DFT results

Q: What does PBEsol give for the band of the umbrella of SiH3 bonded to Ge (mixed with the umbrella of SiH3 bonded to Si; one mode per cell) at the reacting site after the step Si2H6(g) → SiH3* + SiH3* (at neighbouring atoms of two dimers in one row (bare Si and bare Ge)) on Si(001)-(2×1):H surface (termination intact outside the sites involved) (2.4 nm² cell) (remark: not checked against measurements; the product may have lower forms)?
A: The IR intensity per cell with the field normal to the surface is 6.5 km/mol.

Task: estimate the PBEsol result for the band of the O-H stretch of weakly hydrogen-bonded OH bonded to Si (2 modes per cell) at the reacting site before the step O-H* + HfCp(NMe2)3 → O-Hf(C5H5)(NMe2)2* + HNMe2 on (101)-oriented alpha-cristobalite SiO2 with 4.9 Q3 Si-OH surface sites per nm² (1.6 nm² cell) (remark: not checked against measurements; rough, from few k-points).
Answer: IR band intensity per simulation cell (sum over both field directions parallel to the surface) 1100 km/mol